DFT results

| Compound | Symmetry | Case | Theory | Remark | Result |
|---|---|---|---|---|---|
| an uncharged 180° domain wall in an SnS-type monolayer of GeS | - | at -2% strain along the armchair axis with the other axis held, started on a row with an upper metal, two walls per 10 cells | r2SCAN+rVV10 | not checked against measurements; the wall may be at a saddle, and functionals differ widely | DW energy E_DW (negative if the striped state is preferred) 212.38 meV/Å; DW thickness via the steepest gradient between neighbouring rows 4.2 Å; ratio of the peak polar displacement between domain walls to that of the monodomain layer 1.07 |
| a-GaZnO (Ga:Zn = 1:5) | - | O atom (bonded to 1 Ga and 2 Zn; 2.35 Å from the defect) at an O vacancy holding one H (charge -1; as H on metal; the missing O was bonded to 1 Ga and 3 Zn; nearest metals Zn at 1.6 Å, Zn at 2.2 Å, Zn at 2.2 Å, Ga at 2.3 Å and Zn at 3.3 Å) | r²SCAN | not checked against measurements; a learned potential made the glass; it may ionize in a larger cell; metals trap two of the electrons, and in HSE06 such forms are almost never as stable as charge +1; without the cell's charged background, about 0.2 eV higher per unit of positive charge; with the core hole its sign may differ | O 1s XPS binding energy shift (initial-state approximation) referenced to the mean of all O sites in the defect-free film -0.11 eV; initial-state oxygen 1s core-electron binding energy minus that of the same atom without the defect 0.31 eV |
| polar orthorhombic HfO₂ | Pca2₁, No. 29 | zirconium–oxygen defect pair (Zr_Hf–Oᵢ), charge -1, spin 1/2, about C1 symmetry, nucleus: O with 1 O at 2.00 Å, 2 Hf at 2.06 to 2.07 Å and 1 Zr at 2.32 Å, part of the defect, 2.0 Å from the atom with the most spin | r2SCAN on HSE06 geometries | this charge is never the stable one; the electron may be partly the host's own | ¹⁷O NQCC -6.15 MHz; net spin within the atom's Voronoi cell 0.365 electrons |
| interstitial-type O defect near the boundary of non-crystalline Al₂O₃ on non-crystalline In₃GaZn₂O₈ | - | 2.3 Å into amorphous Al₂O₃ from interface 1, bonded to 2 O at charge +2 and to 1 Al + 1 In + 1 Zn at charge -2 | r²SCAN | one site in one model; the glass itself may hold the carrier; the defect moves or rebonds away from this site; its depth differs with its charge; the same calculation in HSE06 missed its lab check | 0/-2 trap level above the valence band edge of amorphous In₃GaZn₂O₈ 0.91 eV |